## 4H-SiC in P6_3mc, defect pair of substitutional Ga on the Si site and substitutional Be on the Si site, lowest-energy configuration for each charge state
HSEsol results
remark: the spin is unsure; the pair may not be bound; not checked against measurements
ε(−/2−) − Ev: 1.00 eV
pressure coefficient of ε(-1/-2) − EV: 4 meV/GPa
∂(E_CBM − ε(-1/-2))/∂P: -1 meV/GPa

## HfZrO4 in Pc, Sb on Hf's site, net spin 1 μB at charge -2 and 0 μB at charge -3, in a metastable form at charge -2
HSE results
remark: one charge is never the lowest (negative U); the same atoms are lower as another defect
ε(2−/3−) − Ev: 4.45 eV
Ec − ε(2−/3−): 1.17 eV

## corundum (Al2O3), defect pair of substitutional Y on the Al site and substitutional Hf on the Al site, lowest-energy configuration for each charge state
HSE results
remark: its two charges lie on unlike sites or axes; not checked against measurements
ε(0/−) − Ev: 7.43 eV
pressure coefficient of ε(0/-1) − EV: 23 meV/GPa
∂(E_CBM − ε(0/-1))/∂P: 28 meV/GPa